First-principles data

[DFT-r2SCAN] trigonal Ga3SbN3As in P3m1: density of electronic states g(E) within roughly 0.2 eV on either side of the Fermi level = 0.112 states/eV per atom
[DFT-PBEsol] cubic TiFe2Pb in Fm-3m: E_f = 0.04 eV per atom